Simulation summary

- Na2Al2PoTe3 (Fmm2): vdW-DF-C09 enthalpy of mixing ΔH_mix from the I4/mcm end members NaAlPo2 and NaAlTe2 2.648 meV/atom